Computed values

With SevenNet-l3i5 (machine-learned potential), we obtain for Cd3ZnTe4 [R3m] a min. optical phonon freq. at Γ (imag. as negative) of 23.73 cm⁻¹.
With PET-OMat-S (machine-learned potential), we obtain for USn [P4/mmm, tetragonal] (remark: doubtful: it relaxed to a cell whose proportions differ from the given one's by over 8%) a min. optical phonon freq. at Γ (imag. as negative) of 88.70 cm⁻¹.
Calculations on CrIrTe [Cmcm, orthorhombic] with rVV10 yield a min. optical phonon freq. at Γ (imag. as negative) of 68.28 cm⁻¹, a R at 589 nm of 57.27 %, an optical constant n at 589 nm of 4.626, a 589 nm extinction coefficient of 3.413, an optical constant n at 193 nm of 1.404 and a 193 nm extinction coefficient of 2.029.
With PET-MAD-S 1.6 (machine-learned potential), we obtain for Ag2CuIn [P3m1, trigonal] a min. optical phonon freq. at Γ (imag. as negative) of 63.70 cm⁻¹.
With DFT (PBEsol), we obtain for Ti2RuNi2Si5 [P4/mmm, tetragonal] a min. optical phonon freq. at Γ (imag. as negative) of 65.46 cm⁻¹.
With DFT (PBEsol), we obtain for LuFeSi [P-62m, hexagonal] a min. optical phonon freq. at Γ (imag. as negative) of 95.89 cm⁻¹.
Calculations on Pt16BiP [C2/m, monoclinic] with DFT (PBEsol) yield a min. optical phonon freq. at Γ (imag. as negative) of -178.9 cm⁻¹.
Experimentally, unstrained RbF (Fm-3m) has an electronic permittivity of 1.9 (table mostly at 300 K) and a refractive index of 1.346 (at 10000 nm). With DFT (PBEsol), we obtain for rock salt RbF [Fm-3m, cubic] (-1% uniaxial strain along [001]) a min. optical phonon freq. at Γ (imag. as negative) of 146.7 cm⁻¹, an orientationally averaged electronic relative permittivity εr,∞ of 2.148, a long-wavelength index of refraction (isotropic average) of 1.466 and a signed birefringence (nε − nω) of 0.002.
With SevenNet-l3i5 (machine-learned potential), we obtain for FeAuAs4 [P2/m, monoclinic] (remark: doubtful: it relaxed to a cell whose proportions differ from the given one's by over 8%) a min. optical phonon freq. at Γ (imag. as negative) of 72.84 cm⁻¹.
Calculations on Ir3Pd [Pmmn] with DFT (PBEsol) yield a min. optical phonon freq. at Γ (imag. as negative) of 105.4 cm⁻¹.
With MACE-MPA-0 (machine-learned potential), we obtain for Ca2AuO2I [R-3m, rhombohedral] a min. optical phonon freq. at Γ (imag. as negative) of 47.40 cm⁻¹.
Calculations on Ni2AuTe6 [P-31m, trigonal] with PET-OMat-S (machine-learned potential) yield a min. optical phonon freq. at Γ (imag. as negative) of 46.11 cm⁻¹.
With DFT (PBEsol), we obtain for Co3In2B2 [Cmmm] a min. optical phonon freq. at Γ (imag. as negative) of 57.93 cm⁻¹.
With HSE06 hybrid DFT, we obtain for Fe2Sn [P-3m1, trigonal] a min. optical phonon freq. at Γ (imag. as negative) of 106.1 cm⁻¹.
With SevenNet-l3i5 (machine-learned potential), we obtain for Fe2RhCo2NiGa2 [P-4m2] a min. optical phonon freq. at Γ (imag. as negative) of 65.43 cm⁻¹.
Calculations on PtPdCd4 [P4/mmm] with PET-OMat-S (machine-learned potential) yield a min. optical phonon freq. at Γ (imag. as negative) of 48.64 cm⁻¹.
Calculations on Y2FePt3Si4 [P-4m2, tetragonal] with HSE06 hybrid DFT yield a min. optical phonon freq. at Γ (imag. as negative) of 78.04 cm⁻¹.
Calculations on CrPt9Au2 [P4/mmm, tetragonal] with MACE-MPA-0 (machine-learned potential) yield a min. optical phonon freq. at Γ (imag. as negative) of 46.58 cm⁻¹.
Calculations on LiAg2NbSe4 [P-42m] with AM05 yield a min. optical phonon freq. at Γ (imag. as negative) of 44.13 cm⁻¹.
Calculations on Fe4CoPd2Ni [I4/mmm, tetragonal] with EAM (force field) yield a min. optical phonon freq. at Γ (imag. as negative) of 73.64 cm⁻¹.
Calculations on Pb3SiO5 [I4/mcm] with MACE-MPA-0 (machine-learned potential) yield a min. optical phonon freq. at Γ (imag. as negative) of -153.9 cm⁻¹.
Calculations on Na2Nb2Se3Te [P3m1, trigonal] with r2SCAN meta-GGA yield a min. optical phonon freq. at Γ (imag. as negative) of 38.19 cm⁻¹.
With PET-MAD-S 1.6 (machine-learned potential), we obtain for Ta7W [Cmmm, orthorhombic] a min. optical phonon freq. at Γ (imag. as negative) of 80.64 cm⁻¹.
With EAM (force field), we obtain for Zr7Ni6 [R-3m, rhombohedral] a min. optical phonon freq. at Γ (imag. as negative) of 36.47 cm⁻¹.